DFT results

Calculations on C* on Si-terminated C54-TiSi<sub>2</sub>(111) (Si precoverage 13.2 nm⁻²) (1.36 nm² cell) with rev-vdW-DF2 (remark: the search may have missed a lower arrangement of the layer) yield a shortest interfacial C–Si bond, adsorbate C to surface Si of 1.86 angstrom.
With transition-state theory on optB88-vdW//r2SCAN+rVV10, we obtain for the reaction O-H* + Ti(NMe2)4 → O-Ti(NMe2)3* + HNMe2 (Ti(NMe2)4 = tetrakis(dimethylamido)titanium) at a full inhibitor layer of acetic acid (bound by AcOH + OH* → C2H3O2* + H2O; 3.4 per nm²), less one molecule per cell, on a-SiO<sub>2</sub> (4.1 OH/nm²) (1.45 nm² cell, gas at 10 Pa) (remark: not checked against measurements; from a constrained structure, not a true saddle; one patch of a glass that a learned potential made; the separated products may be too high; the slab has a lower form; with estimated vibrations) a log10 of the net rate per site in s⁻¹ at 150 °C, for this reaction in the absence of competing ones of 4.2, a log10 of the net rate per site in s⁻¹ at 250 °C, for this reaction in the absence of competing ones of 4.1 and a log10 of the net rate per site in s⁻¹ at 350 °C, for this reaction in the absence of competing ones of 3.3.
With optB88-vdW//rev-vdW-DF2, we obtain for the elementary step *SiHN(C(CH<sub>3</sub>)(NCH(CH<sub>3</sub>)<sub>2</sub>))(CH(CH<sub>3</sub>)<sub>2</sub>) → *iPr-amd + *SiH on NiSi(111) (Ni/Si-terminated) (iPr-amd: N,N'-diisopropylacetamidinate) (remark: the same calculation in rev-vdW-DF2 missed its lab check; the surface itself rearranges; the saddle has no imaginary mode on a rigid slab) an activation energy (E<sub>a</sub>) relative to the adsorbed reactant state of 0.47 eV.
With rev-vdW-DF2 with HSE06 band edges, we obtain for the Si<sub>Al</sub> defect in InAl<sub>7</sub>N<sub>8</sub> in Cm, monoclinic (an ordered alloy, on the 4b site with 4 N neighbours at a mean 1.89 Å, with the pure elements as reservoirs) (remark: not checked against measurements) a formation energy with the Fermi level at midgap of 0.26 eV and a preferred defect charge q with the electron chemical potential at mid-gap of 1 e.
With LAK ΔSCF on r2SCAN geometries, we obtain for an O atom (of a hydroxyl; neighbours Ga at 1.85 Å (which has 4 O), Ga at 1.94 Å (5 O); H at 1.008 Å; 1.01 Å from the defect) at interstitial H (charge +1; as a hydroxyl; nearest metals Ga at 2.2 Å, Ga at 2.3 Å, Ga at 2.6 Å, Ga at 2.9 Å and Ga at 2.9 Å) in non-crystalline Ga<sub>2</sub>O<sub>3</sub> (remark: a learned potential made the glass; includes a lasting rearrangement of the glass; without the cell's charged background, about 0.2 eV higher per unit of positive charge) a ΔBE(O 1s) relative to the O mean in the defect-free film of 0.84 eV.
Calculations on a C atom (in C2H6ClSi; bonded to 3 H and Si) of reacted SiMe2Cl2 (split into C2H6ClSi (on Ru) and Cl (on Ru)) on clean Ru(0001) (coverage 0.99 per nm²) with RPBE ΔSCF on r2SCAN+rVV10 geometries (remark: its lab check passed, but had no case like this; other products may be lower) yield a C 1s binding energy (referenced to the Fermi level, calibrated to one measured line) of 283.84 eV.
Calculations on cyclo[C(CH<sub>2</sub>CH<sub>3</sub>)(SiCl)CHCHCHCH]* -> cyclo[C(CH<sub>2</sub>CH<sub>3</sub>)(Si)CHCHCHCH]* + Cl* on Si-terminated CoSi<sub>2</sub>(111) with harmonic transition-state theory on optB88-vdW//rev-vdW-DF2 (remark: the same calculation in rev-vdW-DF2 missed its lab check on barriers; the saddle has no imaginary mode on a rigid slab; a lower path, on which other bonds change too, may exist; the barrier may be too low, as DFT didn't follow the whole path) yield a 200 °C forward rate constant, log10(k/s⁻¹) of 2.9, a 300 °C forward rate constant, log10(k/s⁻¹) of 4.6, a 400 °C forward rate constant, log10(k/s⁻¹) of 5.9 and a log10 k<sub>b</sub> (s⁻¹ per site, unit coverages) at 300 °C of 4.6.
With r2SCAN+rVV10, we obtain for a free-standing (110) film of 4 cation layers cut from rutile (P42/mnm) TiO2 (2×1 cell, with 1 NH3 taken up on each face per 38 Å² cell) (remark: not checked against measurements) an ECoN in cation layer 1 from the surface (mean of both sides) of 5.3 and an ECoN in cation layer 2 from the surface (mean of both sides) of 5.6.
Calculations on an O vacancy near the interface of Si4O5N2 on Si(001) (0.3 Å into the amorphous Si4O5N2 from interface 1, total charge 0, reaction: Si-Si + H2 → Si-H + H-Si) with RPBE + transition-state theory with a kT/h prefactor (remark: one path at one site in one model; not checked against measurements) yield a log₁₀ of the forward reaction rate (s⁻¹) including zero-point energy at 125 °C of -5.6, a log₁₀ of the forward reaction rate (s⁻¹) including zero-point energy at 400 °C of 2.2, a log10(k<sub>rev</sub>/s⁻¹) with zero-point energy correction at 125 °C of -12.0 and a log10(k<sub>rev</sub>/s⁻¹) with zero-point energy correction at 400 °C of -1.6.
Calculations on the gas-phase reaction Zn(acac)2(NMe3) → Zn(acac)2 + NMe3 (acac: acetylacetonato) with a collision-limit estimate on PBE0-D3(BJ) (remark: not checked against measurements; at the collision or kT/h limit) yield a maximum possible log10 k∞ at 300 °C, k∞ in s⁻¹ of 13.1.
Calculations on an O atom (bonded to 1 In and 3 Zn; 2.54 Å from the defect) at interstitial H (charge -1; as a hydroxyl; nearest metals Zn at 2.2 Å, Zn at 2.3 Å, Zn at 2.4 Å, Zn at 2.6 Å and In at 2.8 Å) in amorphous ternary oxide containing indium and zinc in a mole ratio of 1 to 3 with LAK on r2SCAN geometries (remark: such values missed their lab check; a learned potential made the glass; it may ionize in a larger cell; metals trap two of the electrons, and in HSE06 such forms are almost never as stable as charge +1) yield a ¹⁷O quadrupolar coupling constant C_Q of 2.62 MHz.
With LDA on r2SCAN+rVV10 geometries, we obtain for a polar o-phase (Pca21) ZrO<sub>2</sub> (011) film with 8 layers of metal ions and vacuum on both sides (polar axis c, with 1 × (Cl⁻ added on the positive face and H⁺ added on the negative face) per 38 Å² cell) (remark: not checked against measurements) a specific surface energy (mean of both faces, relative to the crystal and free HCl at 0 K) of 1.14 J/m^2, an energy with respect to the bulk monoclinic (P21/c) phase and isolated HCl at 0 K of 377.0 meV per cation and a total energy of the corresponding bulk phase relative to the bulk m-phase (P21/c) of 40.1 meV per cation.
With transition-state theory on r2SCAN+rVV10 with PBEsol's prefactor, we obtain for one Cu adatom on Cu(100) with substitutional W at x = 0.25 in the first atomic layer (remark: not checked against measurements; the added element's arrangement is assumed) a hop frequency per pathway in the easiest direction at 25 °C of 4800 s⁻¹, a hop frequency per pathway in the easiest direction at 100 °C of 290000 s⁻¹, a hop frequency per pathway in the easiest direction at 250 °C of 3.2e+07 s⁻¹ and a hop frequency per pathway in the easiest direction at 400 °C of 4.3e+08 s⁻¹.
Calculations on the protolytic equilibrium [MoO<sub>2</sub>(H<sub>2</sub>PO<sub>4</sub>)(OH)(H<sub>2</sub>O)<sub>2</sub>] ⇌ [MoO<sub>2</sub>(HPO<sub>4</sub>)(OH)(H<sub>2</sub>O)<sub>2</sub>]⁻ + H⁺ in aqueous medium (ligand, in any protonation state: phosphate) with r2SCAN-D4/SMD//B3LYP-D4 with no outer waters and a literature proton hydration energy (remark: the same calculation in ωB97M-V/SMD missed its lab check; the method's mean absolute error on like measurements is 4.0 log units) yield an acid dissociation exponent at 25 °C of -1.7.
With RPBE//rev-vdW-DF2, we obtain for the reaction SiCl2N(CH3)2* → SiClN(CH3)2* + Cl* on Si-terminated tetragonal MoSi2(112) an activation energy (E<sub>a</sub>) relative to the adsorbed reactant state of 0.17 eV.
Calculations on the Al<sub>i</sub> defect in Al<sub>5</sub>W in P6<sub>3</sub>22, hexagonal with RPBE + transition-state theory with r2SCAN vibrations (remark: the same calculation in r2SCAN missed its lab check on diffusion in compounds) yield a log10(D<sub>defect</sub>,c / cm² s⁻¹) at 300 °C of -3.3.
With ωB97M-V//PBE0-D3(BJ), we obtain for the gas-phase reaction Y(OMe)3 + H2O → Y(OH)(OMe)2 + MeOH (remark: not checked against measurements) a 298 K reaction enthalpy of 3.9 kJ mol⁻¹, a ΔG (298 K, 1 bar) of 3 kJ mol⁻¹, a ΔG (500 K, 1 bar) of 0.0 kJ mol⁻¹ and a ΔG (700 K, 1 bar) of -3 kJ mol⁻¹.
Calculations on ZrIrSn in P-62m, hexagonal (r2SCAN structure) with r2SCAN with spin–orbit coupling + Boltzmann transport with a constant relaxation time (remark: the same calculation in r2SCAN missed its lab check on Hall coefficients for a constant mean free path; so anisotropic that a polycrystal's value can lie far from the mean; numerically unsure, as it hardly conducts in one direction) yield a weak-field ordinary Hall coefficient at 295 K with the magnetic field along the a axis of 12.6 ×10⁻¹⁰ m³/C, an ordinary Hall coefficient R<sub>0</sub> in the low-field limit (T = 295 K, H ∥ c, negative for electrons) of 113 ×10⁻¹⁰ m³/C and an ordinary Hall effect (OHE) coefficient averaged over orientations at 295 K (weak field, negative for electrons) of 46.2 ×10⁻¹⁰ m³/C.
With LAK on r2SCAN geometries, we obtain for an O atom (bonded to 1 In, 1 Ga and 1 Zn; 3.09 Å from the defect) at an O vacancy holding two H (charge +2; as one H on metal and a hydroxyl; the missing O was bonded to 2 In and 1 Zn; nearest metals In at 2.0 Å, In at 2.3 Å, Zn at 2.7 Å, Ga at 3.4 Å and Ga at 3.6 Å) in non-crystalline InGaZnO<sub>4</sub> (remark: such values missed their lab check; a learned potential made the glass; the structure isn't a minimum in HSE06) a ¹⁷O quadrupolar coupling constant C_Q of 4.71 MHz.
Calculations on the gas-phase reaction Pb(NMe2)4 → PbH(NMe2)3 + MeN=CH2 with r2SCAN-D4//PBE0-D3(BJ) (remark: not checked against measurements) yield a 298 K reaction enthalpy of 75.6 kJ mol⁻¹.
With DFT-LDA, we obtain for perovskite-type NaTaO<sub>3</sub> ((001) film at +1% biaxial strain, space group P21/m, pseudocubic axes a ≤ b) (remark: the same calculation in PBEsol on the r2SCAN+rVV10 structure missed its lab check) a high-frequency dielectric constant along a of 5.33, an ε<sub>∞</sub> (E ∥ b) of 5.32 and an ε<sub>∞</sub> along c of 5.28.
Calculations on the gas-phase abstraction Ir(EtCp)(cod) + H → Ir(cyclo[C(CHCH3)CHCHCHCH])(cod) + H2 (cod: 1,5-cyclooctadiene) with ωB97M-V//ωB97X-D3(BJ) yield an Eckart transmission coefficient for the highest-energy transition state at 100 °C of 3.4, an Eckart transmission coefficient for the highest-energy transition state at 200 °C of 2.1, an Eckart transmission coefficient for the highest-energy transition state at 300 °C of 1.7 and an Eckart transmission coefficient for the highest-energy transition state at 400 °C of 1.5.
Calculations on the reaction CHNH* → CNH* + H* on N/Ti-terminated TiN(100) with r2SCAN+rVV10//rev-vdW-DF2 (remark: the same calculation in rev-vdW-DF2 missed its lab check) yield an activation energy (E<sub>a</sub>) relative to the adsorbed reactant state of 1.39 eV.
Calculations on Pt2Si in I4/mmm with r2SCAN meta-GGA (remark: not checked against measurements) yield a resistivity–mean free path product for transport along a, constant-λ approximation of 17.1 ×10⁻¹⁶ Ω m², a c-axis ρ₀λ figure of merit in the constant-mean-free-path approximation of 6.23 ×10⁻¹⁶ Ω m² and a ρλ averaged over directions at constant λ of 10.8 ×10⁻¹⁶ Ω m².